crystal & symmetry & system & theory & remark & result \\
\hline
tetragonal BiNiO$_{6}$Sr$_{2}$ & I4/mmm, No. 139 & - & DFT-r2SCAN & - & V/N 12.8 Å^3/atom \\
rhombohedral indium monoselenide & - & Pd$_\text{In}$ defect (site 2 of 2), 1 in 14 & r2SCAN+D3(BJ) & - & total magnetization of the cell 1 μB; largest on-site spin moment 0.371 μB \\
orthorhombic BiSc$_{5}$ & Cmmm, No. 65 & (100) surface, 4.5 Å film & DFT-HSE06 & - & calculated electronic band gap 0.00 eV \\
monoclinic Ge$_{5}$Si & P2$_{1}$, No. 4 & - & GAM & - & directionally averaged hole effective mass (harmonic mean) 0.292 m_e \\
hexagonal AlAsCaO & P6$_{3}$mc, No. 186 & neutral Al$_\text{i}$ defect, 32-atom cell & DFT-HSE06 & - & calculated largest E$_{g}$ near the Fermi energy 1.724 eV; calculated HOMO-LUMO energy gap ΔE$_{HL}$ 0.000 eV \\
tetragonal BaCa$_{4}$Sr$_{4}$ & I4/mmm, No. 139 & neutral Ba$_\text{Ca}$ defect, 27-atom cell, from the pure elements & DFT-PBEsol & - & E$_{form}$ 0.07 eV \\
In2AlAs3 & P63mc & (10-10) surface, 10.9 Å film & HLE17 & - & calculated smallest valence-to-conduction band gap at the same k-point 1.102 eV \\
cubic Al$_{16}$Ru$_{7}$Ti$_{6}$ & Fm$\bar{3}$m, No. 225 & neutral v$_\text{Ti}$ defect, 29-atom cell & LAK & - & D(E) averaged from about 0.4 eV below to about 0.4 eV above E$_{F}$ 0.511 states/eV per atom \\
monoclinic Au$_{2}$PdSn$_{4}$ & C2/m, No. 12 & (010) surface, 8.3 Å film & DFT-HSE06 & - & calculated electronic band gap 0.00 eV \\
MnCo5Ga4 & P4/mmm & (110) surface, 8.0 Å film & DFT-HSE06 & doubtful: it includes the strain energy of another functional's geometry & surface energy per unit area 1.10 J/m2 \\
tetragonal Co$_{3}$Fe$_{3}$Ni$_{2}$Pt$_{2}$ & P4mm, No. 99 & neutral v$_\text{Fe}$ defect (site 2 of 3), 40-atom cell & DFT-PBEsol & - & D(E) averaged from about 0.4 eV below to about 0.4 eV above E$_{F}$ 1.010 states/eV per atom; degree of spin polarisation around E$_{F}$ -43.19 %; total magnetization of the cell 58.5 μB; largest on-site spin moment 2.800 μB \\
tetragonal NbSiY & P4/nmm, No. 129 & (100) surface, 5.9 Å film & DFT-r2SCAN & - & mean distance to the closest neighbouring atom 2.759 Å; slab thickness between the outermost nuclei 4.021 Å; minimum atomic pair distance r$_{min}$ 2.657 Å \\